Computed values

| Formula | System | Method | Remark | Binding energy E_b of the oxygen 1s level with respect to the vacuum level of the surface without adsorbates (calibrated to one measured line) [eV] | ΔBE(O 1s) vs. the substrate peak [eV] |
|---|---|---|---|---|---|
| amorphous SiO2 with 4.1 OH per nm² | surface O atom (bonded to Si, and to Hf of the adsorbate; 0.7 Å below the adsorbate-free surface's top heavy atom; one of 2 alike) beside the adsorbed product of the step O-H* + O-Hf(MeCp)2(OMe)* → (O)2Hf(MeCp)2* + MeOH (earlier: Hf(MeCp)2Me(OMe) binds at O-H and loses Me as CH4), coverage 0.69 per nm² | PBEsol ΔSCF on r2SCAN+rVV10 geometries | its lab check passed, but had no case like this; one small patch, and a learned potential made the glass; the surface is metastable, as it has a lower form; the product may have lower forms | 536.53 | -1.63 |